[GGA-PBEsol] Cr1 Fr1 Se2 (R3m, no. 160): bulk modulus = 48 GPa
[r2SCAN meta-GGA] O1 Pb3 Sn1 (Pm-3m, no. 221): bulk modulus = 59 GPa
[GGA-PBEsol] Pt4Pd3Sb (I4/mmm): bulk modulus = 225 GPa
[MACE-MPA-0 (machine-learned potential)] Pd1 Pt2 Sr6 (P-31m, no. 162): bulk modulus = 26 GPa
[GGA-PBEsol] C6 Nb5 Ti1 (C2/m, no. 12): bulk modulus = 312 GPa
[GGA-PBEsol] Ge1 O12 Sn1 W2 Zn2 (P-3, no. 147): bulk modulus = 200 GPa
[GGA-PBEsol] Al1 Cu1 Se1 Te1 (I2_12_12_1, no. 24): bulk modulus = 64 GPa
[GGA-PBEsol] Mg4CdTe5 (R3m): bulk modulus = 37 GPa